Relaxed structures from a DFT study of these cases:
- bulk monoclinic (P21/c) ZrO2; clamped to the polar phase's lattice in its (001) plane, twofold axis a along the polar phase's long axis
- bulk rutile IrO2; stress-free
- a shorted capacitor of monoclinic (P21/c) ZrO2 (001) between O-ended IrO2(100) electrodes; 8 cation planes thick, clamped to the polar phase's lattice, twofold axis a along the polar phase's long axis, rutile IrO2 strained to fit the film, single domain

They can include metastable forms, forms that only their symmetry keeps from distorting, and reference structures, such as a clean host or a free molecule. Many lattices were held, and may come from another functional. Learned potentials proposed many of the starting structures, and made any amorphous part.

A periodic stack of film and electrode (30 Ir, 156 O and 48 Zr atoms), relaxed in r2SCAN+rVV10 with its third lattice vector free:
234
Lattice="5.2694 0 0 0 15.1772 0 -1.8901 -3.8676 32.951" pbc="T T T"
Zr 0.176 4.745 0.139
Zr 2.9 2.243 0.201
Zr 2.798 7.33 0.154
O 1.759 14.169 0.491
O 4.812 2.86 0.589
O 1.434 8.753 0.688
O 3.906 10.912 0.975
O 3.881 5.701 1.231
O 4.051 0.609 1.33
O 1.372 1.262 1.35
O 1.333 6.084 1.404
O 1.189 11.273 1.385
O 3.77 8.237 1.811
O 3.489 13.158 2.011
O 3.124 2.969 2.325
Zr 2.426 9.895 2.293
Zr 2.423 14.889 2.412
Zr 2.512 4.826 2.636
Zr 5.034 2.036 2.682
Zr 5.036 12.059 2.696
Zr -0.133 7.061 2.774
O 0.663 3.877 2.884
O 0.837 13.769 3.057
O 1.087 8.61 3.222
O 3.945 10.514 3.692
O 3.889 0.42 3.825
O 3.971 5.566 3.869
O 1.325 0.944 3.95
O 1.397 11.017 3.979
O 1.404 5.995 4.087
O 4.34 7.873 4.613
O 4.483 2.716 4.709
O 4.424 12.802 4.708
Zr 0.212 4.445 5.029
Zr 0.253 9.533 4.995
Zr 0.203 14.565 4.96
Zr 2.854 1.577 5.341
Zr 2.864 11.702 5.374
O 1.882 3.389 5.534
Zr 2.879 6.704 5.469
O 1.805 13.437 5.643
O 1.712 8.34 5.798
O 4 0.025 6.396
O 4.019 5.126 6.423
O 3.993 10.154 6.386
O 1.276 0.558 6.572
O 1.269 10.677 6.623
O 1.283 5.598 6.659
O 3.464 2.317 7.295
O 3.541 7.432 7.369
O 3.456 12.423 7.359
Zr 2.438 4.054 7.597
Zr 2.411 14.172 7.585
Zr 2.411 9.152 7.654
Zr -0.225 1.179 7.977
Zr -0.224 11.315 8.024
Zr -0.189 6.26 8.059
O 0.824 2.945 8.207
O 0.823 13.055 8.264
O 0.892 7.97 8.37
O 3.905 -0.373 9.006
O 3.904 4.719 9.004
O 3.926 9.757 9.047
O 1.358 0.156 9.208
O 1.381 5.195 9.248
O 1.379 10.286 9.249
O 4.392 1.945 9.884
O 4.46 6.969 10.046
O 4.46 12.036 9.99
Zr 0.203 3.655 10.193
Zr 0.238 13.775 10.231
Zr 0.241 8.734 10.278
Zr 2.873 0.762 10.601
Zr 2.847 5.86 10.656
Zr 2.873 10.917 10.669
O 1.742 2.482 10.884
O 1.827 12.667 10.895
O 1.82 7.596 10.959
O 4.015 -0.764 11.632
O 4 4.315 11.593
O 4.009 9.355 11.683
O 1.264 4.788 11.83
O 1.291 -0.241 11.869
O 1.284 9.888 11.859
O 3.571 1.574 12.456
O 3.48 11.653 12.611
O 3.403 6.524 12.719
Zr 2.404 3.209 12.784
Zr 2.431 8.335 12.914
Zr 2.421 13.388 12.881
Zr -0.198 5.467 13.225
Zr -0.238 0.38 13.26
Zr -0.189 10.524 13.295
O 0.802 7.196 13.546
O 0.861 12.287 13.547
O 0.944 2.04 13.641
O 3.879 3.918 14.166
O 3.888 -1.104 14.275
O 3.96 8.968 14.305
O 1.312 4.346 14.385
O 1.396 9.492 14.43
O 1.339 -0.602 14.562
O 4.198 1.302 15.033
O -0.822 11.321 15.198
O -0.649 6.035 15.371
Zr 0.148 2.852 15.481
Zr 2.772 5.085 15.618
Zr 0.251 7.875 15.572
Zr 0.249 13.03 15.558
Zr 2.862 10.199 15.843
O 2.16 6.942 15.931
Zr 2.859 0.017 15.961
O 1.795 11.93 16.245
O 1.516 1.675 16.443
O 4.095 -1.362 16.87
O 3.952 3.827 16.85
O 3.912 8.648 16.905
O 1.234 9.302 16.925
O 1.404 4.21 17.024
O 1.379 -1.001 17.279
O 3.85 1.158 17.567
O 0.471 7.052 17.667
O 3.526 10.919 17.764
Zr 2.487 2.58 18.101
Zr -0.162 5.167 18.115
Zr 2.384 7.667 18.054
Zr 2.404 12.478 18.318
Zr -0.151 9.723 18.392
Zr -0.119 -0.137 18.507
O 3.365 6.081 18.866
O 0.546 11.56 18.911
O 1.515 1.121 19.185
O 3.588 -1.371 19.309
O -0.164 3.55 19.281
O 1.473 8.852 19.417
O 4.039 8.561 19.739
O 0.67 5.949 19.942
O 2.402 3.479 19.994
O 0.784 -1.35 20.151
O -1.037 0.991 20.2
O 2.648 11.33 20.21
Ir -1.004 6.774 20.747
Ir 2.506 1.673 20.905
Ir 0.749 4.199 20.883
Ir 2.589 9.439 20.903
Ir 0.907 11.971 20.917
Ir -0.943 -0.785 21.048
O 2.667 7.582 21.619
O 0.89 2.429 21.743
O -0.859 5.008 21.676
O 2.657 -0.083 21.826
O 0.993 10.162 21.759
O -0.787 12.588 21.78
O 1.797 4.995 22.344
O 0.031 7.556 22.276
O 3.535 2.439 22.429
O 3.624 10.112 22.409
O 1.791 -2.576 22.555
O 0.031 -0.078 22.579
Ir 1.685 6.811 23.131
Ir 3.426 4.275 23.194
Ir -0.041 9.352 23.201
Ir -0.081 1.744 23.289
Ir 3.481 11.88 23.291
Ir 1.697 -0.774 23.351
O 3.302 6.076 24.008
O 1.579 8.588 24.023
O -0.212 3.555 24.06
O -0.167 11.119 24.131
O 3.34 -1.514 24.179
O 1.551 1.026 24.165
O 2.451 3.532 24.734
O 0.687 6.063 24.664
O -1.071 8.599 24.68
O -1.058 1.026 24.831
O 2.454 11.155 24.785
O 0.7 -1.496 24.856
Ir -0.946 6.806 25.513
Ir 0.816 4.281 25.555
Ir 2.571 9.341 25.554
Ir -0.928 -0.763 25.693
Ir 2.579 1.762 25.651
Ir 0.824 11.88 25.653
O -0.817 5.017 26.375
O 2.695 7.539 26.35
O 0.942 10.066 26.422
O -0.802 -2.556 26.526
O 2.708 -0.02 26.542
O 0.943 2.511 26.472
O 1.843 5.018 27.04
O 0.055 7.558 27.027
O 3.606 2.488 27.145
O 3.563 10.102 27.076
O 1.817 -2.545 27.184
O 0.093 -0.032 27.198
Ir 3.475 4.3 27.916
Ir 1.697 6.817 27.855
Ir -0.085 9.34 27.916
Ir -0.032 1.768 28.012
Ir 3.437 11.868 28.006
Ir 1.71 -0.768 28.075
O 3.364 6.121 28.627
O 1.605 8.619 28.651
O -0.141 3.604 28.777
O -0.228 11.108 28.797
O 3.363 -1.513 28.93
O 1.598 1.048 28.862
O 0.737 6.126 29.38
O -1.087 8.632 29.426
O 2.403 11.059 29.448
O -1.017 1.036 29.53
O 2.503 3.615 29.463
O 0.728 -1.539 29.587
Ir -0.932 6.828 30.157
Ir 0.806 -3.396 30.304
Ir 2.645 1.845 30.323
Ir 0.887 4.37 30.3
Ir 2.488 9.249 30.289
Ir -0.871 -0.731 30.458
O -0.84 5.051 31.006
O 0.747 9.89 30.996
O 2.61 7.393 31.055
O 0.991 2.564 31.212
O 2.723 0.094 31.263
O -0.645 -2.518 31.467
O 1.921 -2.809 31.79
O -1.713 2.495 31.925
O -0.194 7.414 31.897
O 1.878 4.923 32.02
O 0.029 -0.038 32.34
O 2.848 9.661 32.296
Zr -1.757 6.178 32.698
Zr -1.724 -3.68 32.814
Zr 0.99 8.742 32.889
